We ran DFT-r2SCAN on Ti2PdPt3 (space group Cmmm) and found that its field gradient Vzz (Ti) is 0.75 ×10²¹ V/m², its field gradient's asymmetry (Ti) is 0.51, its quadrupole coupling size (Ti) is 4.49 MHz, its highest NQR line (Ti) is 0.936 MHz, its field gradient Vzz (Pd) is -4.46 ×10²¹ V/m² and its field gradient's asymmetry (Pd) is 0.45.

When triclinic NH4ZnBP2O8 (space group P-1) is calculated with DFT-r2SCAN, the field gradient Vzz (N) is -0.51 ×10²¹ V/m², the field gradient's asymmetry (N) is 0.99, the quadrupole coupling size (N) is 0.253 MHz, the highest NQR line (N) is 0.252 MHz, the field gradient Vzz (Zn) is -2.04 ×10²¹ V/m² and the field gradient's asymmetry (Zn) is 0.70.

We ran r2SCAN+rVV10 on orthorhombic K2NaAlSb2 (space group Ibam) and found that its field gradient Vzz (K) is -1.08 ×10²¹ V/m², its field gradient's asymmetry (K) is 0.03, its quadrupole coupling size (K) is 1.58 MHz, its highest NQR line (K) is 0.788 MHz, its field gradient Vzz (Na) is 0.74 ×10²¹ V/m² and its field gradient's asymmetry (Na) is 0.24.

When monoclinic MgPd2ZnGa (space group P21/m) is calculated with DFT-r2SCAN, the field gradient Vzz (Mg) is 1.80 ×10²¹ V/m², the field gradient's asymmetry (Mg) is 0.36, the quadrupole coupling size (Mg) is 8.64 MHz, the highest NQR line (Mg) is 2.53 MHz, the field gradient Vzz (Zn) is -1.92 ×10²¹ V/m² and the field gradient's asymmetry (Zn) is 0.19.

When rhombohedral Fe3GaN (space group R-3m) is calculated with DFT-r2SCAN, the field gradient Vzz (N) is 0.96 ×10²¹ V/m², the field gradient's asymmetry (N) is 0.00, the quadrupole coupling size (N) is 0.477 MHz and the highest NQR line (N) is 0.357 MHz.

We ran DFT-r2SCAN on tetragonal Ag2CdSiO4 (space group I-4) and found that its field gradient Vzz (Cd) is 19.5 ×10²¹ V/m², its field gradient's asymmetry (Cd) is 0.00, its field gradient Vzz (Si) is -0.122 ×10²¹ V/m², its field gradient's asymmetry (Si) is 0.00, its field gradient Vzz (O) is -3.58 ×10²¹ V/m² and its field gradient's asymmetry (O) is 0.77.

When rhombohedral Y3Cu2Al7 (space group R-3m) is calculated with DFT-r2SCAN, the field gradient Vzz (Cu) is -0.59 ×10²¹ V/m², the field gradient's asymmetry (Cu) is 0.00, the quadrupole coupling size (Cu) is 3.16 MHz and the highest NQR line (Cu) is 1.58 MHz.

We ran DFT-r2SCAN on orthorhombic Ta5Cu (space group Cmmm) and found that its field gradient Vzz (Cu) is 0.72 ×10²¹ V/m², its field gradient's asymmetry (Cu) is 0.52, its quadrupole coupling size (Cu) is 3.84 MHz and its highest NQR line (Cu) is 2.01 MHz.

We ran DFT-r2SCAN on monoclinic SrSnV2O8 (space group C2/c) and found that its field gradient Vzz (V) is 1.90 ×10²¹ V/m², its field gradient's asymmetry (V) is 0.65, its quadrupole coupling size (V) is 2.39 MHz and its highest NQR line (V) is 0.490 MHz.

We ran DFT-r2SCAN on AlPO4-31 and found that its field gradient Vzz (Al) is 0.63 ×10²¹ V/m², its field gradient's asymmetry (Al) is 0.55, its quadrupole coupling size (Al) is 2.24 MHz, its highest NQR line (Al) is 0.639 MHz, its field gradient Vzz (P) is 1.04 ×10²¹ V/m² and its field gradient's asymmetry (P) is 0.53.

We ran DFT-r2SCAN on monoclinic Hf2Mo3Si4 (space group P21/c) and found that its field gradient Vzz (Hf) is -3.28 ×10²¹ V/m², its field gradient's asymmetry (Hf) is 0.33, its quadrupole coupling size (Hf) is 267 MHz and its highest NQR line (Hf) is 56.6 MHz.

We ran r2SCAN+U on hexagonal Ca3Mn(SO4)2(OH)6·3H2O (space group P63/mmc) and found that its field gradient Vzz (Ca) is -2.39 ×10²¹ V/m², its field gradient's asymmetry (Ca) is 0.39, its quadrupole coupling size (Ca) is 2.36 MHz, its highest NQR line (Ca) is 0.497 MHz, its field gradient Vzz (Mn) is -0.159 ×10²¹ V/m² and its field gradient's asymmetry (Mn) is 0.00.